Computed values

a free-standing (100) film of 8 cation layers cut from tetragonal (P42/nmc) HfO2, indexed on a 3.6 × 3.6 × 5.2 Å cell, with 1 HF taken up on each face per 37 Å² cell by r2SCAN on r2SCAN+rVV10 geometries (remark: not checked against measurements) => ΔE_bulk of the parent phase relative to the m-phase (P21/c) 147.5 meV per cation
freestanding Hf₀.₅Zr₀.₅O₂ membrane with (001) faces and 6 cation layers, derived from the polar oIII polymorph (Pca2_1), polar c axis, alternating Hf and Zr planes, 2 NH₃ adsorbed on each surface per 26 Å² cell, surfaces labeled by the as-cut polarization by HSE06 on r2SCAN+rVV10 geometries (remark: not checked against measurements) => ΔE_bulk of the parent phase relative to the m-phase (P21/c) 67.1 meV per cation
freestanding ZrO₂ membrane with (010) faces and 2 cation layers, derived from the polar oIII polymorph (Pca2_1), polar direction c, at the film's own equilibrium in-plane lattice, areas of the bulk-truncated cell, no surface passivation by one-shot HSE06 on r2SCAN+rVV10 orbitals and geometries (remark: not checked against measurements) => ΔE_bulk of the parent phase relative to the m-phase (P21/c) 62.4 meV per cation